Compound	Symmetry	System	Method	γ_surf [J m⁻²]
Ti2NbBi intermetallic	P42/mmc	(212)-oriented surface	DFT-LDA	1.7
Li3Pb	Fm-3m	(110) surface	r2SCAN meta-GGA	0.6
CaPr2	I4/mmm	(103) surface	r2SCAN meta-GGA	0.7
(110)-oriented wurtzite-stannite HgCu2GeS4 surface	Pmn21	-	r2SCAN meta-GGA	0.3